Computed values

hydroxylated monoclinic HfO2(-111), with 2.3 terminal OH and 2.3 bridging OH per nm², band of the antisymmetric C-H stretch of CH3 bonded to C (2 modes per cell) at the reacting site after the step OH* + EtSH → SEt* + H2O, 1.3 nm² cell by r2SCAN+rVV10 (remark: such values missed their lab check in r2SCAN+rVV10; the product may have lower forms) => intensity-weighted average harmonic wavenumber 3082 cm^-1, anharmonicity-corrected wavenumber (Morse model) 2953 cm^-1, harmonic frequency of the deuterated isotopologue (D replacing H) 2281 cm^-1
4H-SiC, Si-on-C antisite (Si<sub>C</sub>), 4H polytype, charge 0, C3v symmetry, local vibrational mode: the 2nd highest of 2, 2-fold degenerate, in a phonon gap by PBEsol at r2SCAN's lattice (remark: its lab check passed, but had no case like this) => ω<sub>harm</sub> 654 cm^-1
low-cristobalite SiO<sub>2</sub>(101) (single-silanol coverage: 4.9 nm⁻²), band of the rock of CH3 bonded to O (4 modes per cell) at the reacting site after the step O-H* + Si(nPr)(OMe)3 → O-Si(nPr)(OMe)2* + MeOH, cell covering 1.6 square nanometres by r2SCAN+rVV10 (remark: such values missed their lab check in r2SCAN+rVV10; the product may have lower forms) => intensity-weighted average harmonic wavenumber 1204 cm^-1, harmonic frequency of the deuterated isotopologue (D replacing H) 932 cm^-1
InGaZnO<sub>4</sub> (P2/m), F at an interstitial site (F<sub>i</sub>), Ga and Zn ordered in rows, charge -1, Cs symmetry, local vibrational mode: the 3rd highest of 3, mostly of atoms other than the defect's F by RPBE at r2SCAN's lattice (remark: its lab check passed, but had no case like this; may lie within the host's longitudinal optical band) => ω<sub>harm</sub> 702 cm^-1
Ge(111):H with one H on every atop site, band of the bend of GeH bonded to three Ge (2 modes per cell) at the reacting site before the step Ge-H* + HfCl4 → Ge-HfCl3* + HCl, cell covering 1.2 square nanometres by PBEsol => intensity-weighted average harmonic wavenumber 540 cm^-1
Si(110) covered with hydrogen except at the reacting site, band of the umbrella of GeH3 bonded to Ge (one mode per cell) at the reacting site before the step GeH3* → GeH* + H2(g) (at two bonded surface atoms (Ge-GeH3 and Ge-H)), cell covering 1.3 square nanometres by r2SCAN+rVV10 => harmonic vibrational wavenumber ν̃ 778 cm^-1, harmonic frequency of the deuterated isotopologue (D replacing H) 558 cm^-1
C-type Y<sub>2</sub>O<sub>3</sub>, Al–vacancy complex (Al<sub>Y</sub>–v<sub>Y</sub>), charge -3, C1 symmetry, further mode above the host's phonon bands: the highest of 2, largest on an O with 3 Y as neighbours by r2SCAN => ω<sub>harm</sub> 660 cm^-1
β-Si3N4(0001) with 6.0 NH2 and 6.0 NH per nm², band of the wag of NH2 bonded to Mo (mixed with the Mo-N stretch of NH2 bonded to Mo; one mode per cell) at the reacting site after the step N-MoCl4* + NH3 → N-MoCl3(NH2)* + HCl (earlier: MoCl5 binds at N-H and loses Cl as HCl; one surface proton had also moved), 1.5 nm² cell by r2SCAN+rVV10 (remark: such values missed their lab check in r2SCAN+rVV10; the product may have lower forms; less sure, as it couples to atoms that were held) => harmonic vibrational wavenumber ν̃ 507 cm^-1, harmonic frequency of the deuterated isotopologue (D replacing H) 397 cm^-1
corundum (Al<sub>2</sub>O<sub>3</sub>), H at an interstitial site (H<sub>i</sub>), charge -1, S6 symmetry, local vibrational mode: the 2nd highest of 2, a bend or wag of H across its bonds to Al and Al, 2-fold degenerate by RPBE at r2SCAN's lattice => ω<sub>harm</sub> 1343 cm^-1
Si<sub>0.5</sub>Ge<sub>0.5</sub>(100)-(2×1) with the single dangling bond of every dimer atom passivated by H, band of the antisymmetric deformation of CH3 bonded to Si (6 modes per cell) at the reacting site after the step Si-H* + SiMe3(NMe2) → Si-SiMe3* + HNMe2, cell covering 1.2 square nanometres by rev-vdW-DF2 (remark: one random arrangement of the alloy; the product may have lower forms) => intensity-weighted average harmonic wavenumber 1399 cm^-1
hydroxylated m-ZrO<sub>2</sub>(-111) with 4.5 bridging OH/nm², gain peak (mostly the O-H stretch of OH bonded to two Zr; the lower in wavenumber of 2 such) in the infrared difference spectrum (after less before, reacting groups only, field normal to the surface, 20 cm-1 line width) of the step O-H* + HfCl4 → O-HfCl3* + HCl, cell covering 1.3 square nanometres by r2SCAN+rVV10 (remark: such values missed their lab check in r2SCAN+rVV10; the product may have lower forms) => harmonic vibrational wavenumber ν̃ 3711 cm^-1
gaseous FeI3⁻, quintet, anion of: iron triiodide by ωB97X-D3(BJ) => harmonic frequency 1 of 6 (lowest to highest) 45 cm^-1, harmonic frequency 2 of 6 (lowest to highest) 46 cm^-1, harmonic frequency 3 of 6 (lowest to highest) 82 cm^-1, harmonic frequency 4 of 6 (lowest to highest) 137 cm^-1, harmonic frequency 5 of 6 (lowest to highest) 268 cm^-1, harmonic frequency 6 of 6 (lowest to highest) 269 cm^-1
Cu(111) (clean), band of the bend of NH bonded to C and two Cu (the highest in wavenumber of 4 such; one mode per cell) at the reacting site after the step aniline → NHPh* + H* (aniline dissociates at a bond to H), cell covering 0.9 square nanometres by rev-vdW-DF2 (remark: such values missed their lab check in r2SCAN+rVV10; the product may have lower forms) => harmonic vibrational wavenumber ν̃ 1181 cm^-1
gaseous Co(O)H2⁻, triplet, anion of: dihydridooxocobalt by ωB97X-D3(BJ) (remark: a ground state's spin is unsure) => harmonic frequency 1 of 6 (lowest to highest) 310 cm^-1, harmonic frequency 2 of 6 (lowest to highest) 388 cm^-1, harmonic frequency 3 of 6 (lowest to highest) 521 cm^-1, harmonic frequency 4 of 6 (lowest to highest) 906 cm^-1, harmonic frequency 5 of 6 (lowest to highest) 1544 cm^-1, harmonic frequency 6 of 6 (lowest to highest) 1918 cm^-1
gaseous ZnBr2, name: zinc dibromide by ωB97X-D3(BJ) => harmonic frequency 1 of 4 (lowest to highest) 81 cm^-1, harmonic frequency 2 of 4 (lowest to highest) 82 cm^-1, harmonic frequency 3 of 4 (lowest to highest) 225 cm^-1, harmonic frequency 4 of 4 (lowest to highest) 413 cm^-1
wurtzite GaN (P63mc), Ca on Ga's site next to Li on Ga's site, charge -2, Cs symmetry, local vibrational mode: the 3rd highest of 5 found about its light atoms, in a phonon gap by HSE06 at r2SCAN's lattice (remark: its lab check passed, but had no case like this; the defect has a further local mode, which wasn't calculated; further local modes may be missing) => ω<sub>harm</sub> 418 cm^-1
clean AlAs(110), band of the Al-As stretch of AsH bonded to Al and C (mixed with the motion of the slab's own bonds; one mode per cell) at the reacting site after the step AsH2C(CH3)3(g) → AsHC(CH3)3* + H* (at two bonded surface atoms (bare Al and bare As)), cell covering 1.4 square nanometres by rev-vdW-DF2 (remark: the product may have lower forms) => harmonic vibrational wavenumber ν̃ 348 cm^-1
Ru(0001) (clean), band of the C-C stretch of CH3 bonded to C (mixed with the rock of CH3 bonded to C; skeletal bend at S bonded to C and three Ru; one mode per cell) at the reacting site after the step EtSH → SEt* + H* (EtSH dissociates at a bond to H), cell covering 1.0 square nanometres by rev-vdW-DF2 (remark: such values missed their lab check in r2SCAN+rVV10; the product may have lower forms) => harmonic vibrational wavenumber ν̃ 1027 cm^-1
CuAu-type InGaAs<sub>2</sub>, Si–H complex (Si<sub>Ga</sub>–H<sub>i</sub>), In and Ga in alternate (001) planes (the real alloy is mostly random), charge 0, Cs symmetry, local vibrational mode: the highest of 5, mainly a stretch of Si-H by RPBE at r2SCAN's lattice => vibrational wavenumber in the harmonic approximation using a cell with 64 sites and a single k point 1892 cm^-1
bixbyite In<sub>2</sub>O<sub>3</sub> (Ia-3), C–Ge complex (C<sub>O</sub>–Ge<sub>In</sub>), charge +3, C1 symmetry, local vibrational mode: the 2nd highest of 4, mainly a stretch of O-C by PBEsol at r2SCAN's lattice (remark: its lab check passed, but had no case like this) => ω<sub>harm</sub> 1310 cm^-1